Crystal	System	Method	Remark	Quadrupole coupling C_Q of ¹¹⁵In [MHz]
amorphous indium-zinc oxide (1:2 In:Zn)	In atom (bonded to 6 O; 3.74 Å from the defect) at an O vacancy holding one H (charge -1; as H on metal; the missing O was bonded to 2 In and 2 Zn; nearest metals Zn at 1.9 Å, In at 2.1 Å, In at 2.3 Å, Zn at 2.7 Å and Zn at 3.2 Å)	LAK on r2SCAN geometries	such values missed their lab check, which had only other elements; a learned potential made the glass; it may ionize in a larger cell; metals trap two of the electrons, and in HSE06 such forms are almost never as stable as charge +1	227